First-principles data

Calculations on NEt3 adsorbed on Ru(0001), with a quarter layer of O in hcp hollows (2×2) (non-dissociative adsorption, θ = 0.99 nm⁻²) with rev-vdW-DF2 yield a d_min(H_ads-Ru_surf) of 1.99 Å.